Simulation summary

A (1 1 1)-oriented surface of tetragonal FeScC₂ in P4/nmm, #129 (non-spin-polarized) was studied in DFT (r2SCAN), where its E_surf equals 1.6 J/m². Within DFT (r2SCAN), hexagonal Pt₃Pa in P6₃/mmc, #194 is found to have an elastic shear modulus of 62 GPa and a Young's modulus of elasticity of 169 GPa.